monoclinic HfO₂, Nb_{Hf}–Sn_{Hf}, charge -2, spin 1/2, about C1 symmetry, nucleus: Nb with 7 O at 1.95 to 2.28 Å, part of the defect and with the most spin | HSE06 hybrid DFT (remark: not checked against measurements) | ⁹³Nb quadrupole coupling constant e²Qq/h -108 MHz | ηQ 0.62